According to r2SCAN+rVV10, a (10-10)-cut slab of B4 (wurtzite, P63mc) AlN with 6 cationic layers and vacuum on both sides ((2×1) cell, 1 H2O(ads)/31 Å² on each side) (remark: not checked against measurements) has a ⟨dM–N⟩ for surface μ_3-N of 1.82 angstrom, a Bader partial charge averaged over surface nitrogen atoms bridging 3 cations of -2.34 e, a ⟨dM–N⟩ for surface μ_4-N of 1.91 angstrom, a Bader partial charge averaged over surface nitrogen atoms bridging 4 cations of -2.40 e, a ⟨M–NH2⟩ bond length for surface NH2 shared by 2 metal centers of 2.05 angstrom and a ⟨q_Bader⟩ of μ_2-NH2 at the surface of -0.81 e.